Computed values

CSi7 in Amm2, -1.2% biaxial strain in the (100) plane; MEAM (force field); energy relative to the unstrained cell: 3.692 meV/atom; mean in-plane stress, positive in tension: -2.815 GPa
PbSrHf2O6 in Pmm2, +2.25% shear strain between [010] and [100]; DFT-PBE; energy relative to the unstrained cell: 1.787 meV/atom; shear stress: 1.744 GPa
Pb2SSe in P2_1/m, +1.2% uniaxial strain along [001]; MACE-MPA-0 (machine-learned potential); energy relative to the unstrained cell: 0.522 meV/atom; uniaxial stress, positive in tension: 0.492 GPa
Sn2Pt2S4Te3Se, 2D slab, +4.5% uniaxial strain along a shortest lattice vector, other dimensions held; DFT-PBEsol; energy relative to the unstrained cell: 15.01 meV/atom; uniaxial stress, positive in tension: 2.660 N/m
Co3Sn2 in R-3m, +1.5% biaxial strain in the (0001) plane; SevenNet-0 (machine-learned potential); energy relative to the unstrained cell: 3.809 meV/atom; mean in-plane stress, positive in tension: 2.521 GPa
InAl3Sb4 in Pmm2, -1.5% biaxial strain in the (100) plane; DFT-PBE; energy relative to the unstrained cell: 4.328 meV/atom; mean in-plane stress, positive in tension: -1.470 GPa
MgSeO4 in Cmcm, +3% biaxial strain in the (001) plane, other dimensions held; PBEsol+D3(BJ); energy relative to the unstrained cell: 12.41 meV/atom; mean in-plane stress, positive in tension: 5.291 GPa
CaSe2 in I4/mmm, +1% uniaxial strain along [001]; PBEsol+D3; energy relative to the unstrained cell: 0.403 meV/atom; uniaxial stress, positive in tension: 0.538 GPa
HfTa2Mo3C6 in Pm, +1.8% shear strain between [001] and [010]; PET-OMat-S (machine-learned potential); energy relative to the unstrained cell: 1.526 meV/atom; shear stress: 2.413 GPa
1T-SnSSe, +1.5% biaxial strain in the (0001) plane; DFT (LDA); energy relative to the unstrained cell: 3.921 meV/atom; mean in-plane stress, positive in tension: 1.853 GPa
SiGe in R3m, -3% biaxial strain in the (11-20) plane, other dimensions held; GFN1-xTB (tight binding); energy relative to the unstrained cell: 26.16 meV/atom; mean in-plane stress, positive in tension: -6.449 GPa
GaAlSb2 in P-4m2, -3% biaxial strain in the (001) plane; PET-OMAD-S (machine-learned potential); energy relative to the unstrained cell: 12.78 meV/atom; mean in-plane stress, positive in tension: -2.392 GPa